compound	system	theory	remark	result
interstitial O near the interface of amorphous SiO2 on amorphous InGaZnO4	3.2 Å into the amorphous InGaZnO4 from interface 2, bonded to 2 In + 1 O at charge +1, bonded to 3 In + 1 Zn at charge -2	r2SCAN meta-GGA	one site in one model; includes a wider rearrangement of the stack; the same calculation in HSE06 missed its lab check	effective U for charge state 0 1.35 eV; effective U for charge state -1 -1.14 eV
N vacancy near the interface of a SiO₂ layer on top of Si₃N₄	distance to interface 2 = 5.0 Å, in a-Si₃N₄, Si coordination number 3	TASK	one site in one model; the same calculation in HSE06 missed its lab check	effective U for charge state 0 -1.21 eV
C vacancy near the interface of SiO₂ on the (0001) and (000-1) faces of 4H-SiC	in 4H-SiC, 6.4 Å from Si-face SiO₂/4H-SiC(0001) interface 1, site coordinated by 4 Si	TASK	one site in one model; the same calculation in HSE06 missed its lab check	effective U for charge state +1 0.08 eV; effective U for charge state 0 1.06 eV; effective U for charge state -1 -0.05 eV
interstitial O₂ molecule in InGaZnO₄ (amorphous, low density, 4.75 g/cm³)	void-adjacent site whose q = 0 configuration is triplet O₂ bound end-on to Zn, O–Zn = 2.49 Å, distal O not metal-bound	r2SCAN meta-GGA	a learned potential made the glass; not checked against measurements, and a related check on crystals missed; one site in one model	effective electron correlation energy (U) 0.62 eV
a Si dangling bond (backed by two Si and one O) near the interface of Hf0.5Zr0.5O2/SiO2 on Si(001)	0.6 Å into the Si from interface 1, the upper (001) face of Si against SiO2	r2SCAN meta-GGA	one site in one model; the same calculation in HSE06 failed its lab check	effective U for charge state 0 0.95 eV
a-InGaZnO (In:Ga:Zn = 2:1:2) with one O atom replaced by N	O site with d(O–Ga) = 1.80 Å, d(O–Zn) = 1.96 Å, d(O–In) = 2.10 Å in the defect-free cell	DD-PBE0	a learned potential made the glass; not checked against measurements, and a related check on crystals missed; a single hole may be bound too weakly; one site in one model	effective electron correlation energy (U) 0.72 eV
Si dangling bond (backed by one Ge, one O and one Si) near the interface of HfO₂/SiO₂ on Si₀.₅Ge₀.₅(001) strained to Si	lower Si₀.₅Ge₀.₅ (001) face against SiO₂, interface 4, 0.4 Å into Si₀.₅Ge₀.₅	HISS	one site in one model; the same calculation in HSE06 failed its lab check on Si and SiC	effective U for charge state 0 0.93 eV
hydrogen interstitial (H_i) in the vicinity of the monolayer WS₂/a-HfO₂ interface	0.4 Å into the monolayer WS2 from interface 2, bonded to 1 O at charge +1, bonded to 1 Hf at charge -1	r2SCAN+rVV10	one site in one model; the same calculation in HSE06 missed its lab check	effective U for charge state 0 -3.12 eV
substitutional N on the O site in amorphous Ga-Zn-O (Ga:Zn = 5:1)	Ga–O bond distances of 1.82, 1.84 and 1.95 Å at this oxygen site before the defect is introduced	HSE06 (relaxed in HSE06)	a learned potential made the glass; not checked against measurements, and a related check on crystals missed; one site in one model; may include the glass's own relaxation; includes a lasting rearrangement of the glass	effective electron correlation energy (U) -0.85 eV
O_i in a-In-Ga-Zn-O (In:Ga:Zn = 5:1:6)	site whose q = 0 relaxed structure is a peroxide, cation distances 2.04 Å (Zn) and 2.22 Å (In) for one O, 2.36, 2.44 and 2.47 Å (all In) for the other	HSE06 hybrid DFT	a learned potential made the glass; not checked against measurements, and a related check on crystals missed; a single hole may be bound too weakly; one site in one model; includes a lasting rearrangement of the glass	effective electron correlation energy (U) -0.98 eV
peroxide center from intrinsic hole trapping (q = +2) in amorphous indium-gallium-zinc oxide with a metal atom ratio of 1:4:1	in a few-Å radius around an O site at the VB edge, original nearest neighbors Ga 1.82 Å, Ga 1.91 Å, In 2.10 Å	HSE06 hybrid DFT	a learned potential made the glass; not checked against measurements, and a related check on crystals missed; a single hole may be bound too weakly; one site in one model; includes a lasting rearrangement of the glass	effective electron correlation energy (U) -0.97 eV
O_i in a-In-Ga-O (In:Ga = 1:5)	at a site where it rests at charge 0 as a peroxide ion, with O bonded to Ga at 1.96 Å, Ga at 1.98 Å, and O bonded to In at 2.06 Å, In at 2.26 Å	HSE06 hybrid DFT	a learned potential made the glass; not checked against measurements, and a related check on crystals missed; a single hole may be bound too weakly; one site in one model	effective electron correlation energy (U) -0.84 eV